Ba4Ti3O10 in Cmce, no. 64 (+2.4% [010] uniaxial strain, lateral dimensions fixed) was studied in DFT (PBEsol) (remark: doubtful), where its hole mass (harmonic mean over directions) equals 1.621 m_e.

SbGa3Al2N6 in P3m1, no. 156 was studied in DFT (PBE), where its density of states within about 0.4 eV of the Fermi level equals 0.221 states/eV per atom.

Within DFT (PBE), SrHfTa2O8 in Cm, no. 8 (+1.5% biaxial strain parallel to (001)) is found to have a mean electron effective mass of 1.20 electron masses.

Within r2SCAN meta-GGA, Ba2FeNbO6 in P4/mmm, no. 123 (P = 7.5 GPa) is found to have a net magnetic moment of 0.47 μB per atom.

TiCrC2 in R-3m (-0.8% biaxial strain in the (0001) plane) was studied in DFT (PBEsol), where its lattice constant a equals 2.907 Å, its lattice constant c equals 14.50 Å, its density equals 5.818 g/cm³, its mean distance to the nearest neighbour equals 2.050 Å, its shortest distance from Ti to its first shell of neighbours equals 2.106 Å and its longest distance from Ti to its first shell of neighbours equals 2.106 Å.

Sn2SSe3 in P-3m1 (+2% uniaxial strain along [1-100]) was studied in r2SCAN+D3(BJ), where its hole mass (harmonic mean over directions) equals 0.530 m_e.

In4AlSb5 in R3m, no. 160 was studied in DFT (PBEsol), where its formation energy equals -0.07 eV per atom.

ZrCd2 in I4/mmm (+3% biaxial strain in the (001) plane, other dimensions held) was studied in PET-OMAD-S (machine-learned potential) (remark: without LO-TO splitting), where its highest zone-center phonon frequency equals 146 cm⁻¹.

Within DFT (PBEsol), InBNAs in P3m1, no. 156 (P = 2 GPa) is found to have a density of states within about 0.2 eV of the Fermi level of 0.385 states/eV per atom.

Within GFN1-xTB (tight binding), Ge7Sn in R3, no. 146 is found to have a volume of 22.7 Å³ per atom.

K2NaAlF6 in Fm-3m (-2% biaxial strain in the (111) plane) was studied in DFT (PBE) (remark: doubtful), where its hole mass (harmonic mean over directions) equals 3.868 m_e.

Within BLYP, Pt3Cu in P-6m2, no. 187 (at the lattice parameters of Co3Cu) is found to have a density of states within about 0.2 eV of the Fermi level of 0.664 states/eV per atom and a mean Fermi velocity of 6.589 10⁵ m/s.

Within PET-OMat-S (machine-learned potential), TiCoAl2 in Fm-3m, no. 225 (remark: without LO-TO splitting) is found to have a highest zone-center phonon frequency of 346 cm⁻¹.

Pd5NiGe3 in Amm2, no. 38 (-0.8% biaxial strain parallel to (001)) was studied in TPSS, where its density of states within about 0.2 eV of the Fermi level equals 0.236 states/eV per atom, its energy relative to the unstrained cell equals 1.090 meV/atom and its mean in-plane stress, positive in tension equals -1.487 GPa.

Within rVV10, Sc2Ge2Se2S3 in P3m1, no. 156 is found to have a lattice constant a of 3.875 Å, a lattice constant c of 15.62 Å, a density of 4.001 g/cm³, a mean distance to the nearest neighbour of 2.678 Å, a shortest distance from Ge to its first shell of neighbours of 2.740 Å and a longest distance from Ge to its first shell of neighbours of 2.835 Å.

Within DFT (PBE), ZrCuP in P-62m, no. 189 is found to have a volume of 15.2 Å³ per atom.

Within optB88-vdW, chalcopyrite AgInS2 in I-42d, no. 122 (-3% biaxial strain parallel to (110)) is found to have a lowest optical phonon at the zone centre (negative if imaginary) of 17.96 cm⁻¹.

Within MACE-MPA-0+D3(BJ) (machine-learned potential), CaMgOS in Cm (remark: doubtful: the cells may differ in a second way, such as a distortion that only some of them made, so their differences needn't come from the stated change) is found to have an energy relative to the R3m order of 34.56 meV/atom.

HgAgBr2 in R3m, no. 160 was studied in DFT (PBEsol), where its density equals 5.927 g/cm³, its mean distance to the nearest neighbour equals 2.713 Å, its lattice constant a equals 4.428 Å, its lattice constant c equals 23.18 Å and its mean distance from the Hg site to its 4 nearest neighbours equals 2.898 Å.

PbC in P6_3/mmc, no. 194 was studied in r2SCAN meta-GGA (remark: doubtful: it includes the strain energy of another functional's geometry), where its energy relative to the R-3m structure equals 958.8 meV/atom.

In2AsSb in P-4m2 was studied in revPBE, where its volume equals 33.8 Å³ per atom.

Within WC, BC8 Si (P = 3 GPa) (remark: without LO-TO splitting) is found to have a highest zone-center phonon frequency of 481 cm⁻¹. As measured, Si (Fd-3m) at ambient pressure has a highest zone-centre phonon of 520 cm⁻¹ (Raman scattering).

Within DFT (PBE), WNb in Cmmm is found to have a density of states within about 0.2 eV of the Fermi level of 0.645 states/eV per atom and a mean Fermi velocity of 7.193 10⁵ m/s.

B2NP in R3m, no. 160 (+2% biaxial strain parallel to (0001)) was studied in GFN1-xTB (tight binding), where its energy relative to the unstrained cell equals 10.08 meV/atom and its mean in-plane stress, positive in tension equals 8.900 GPa.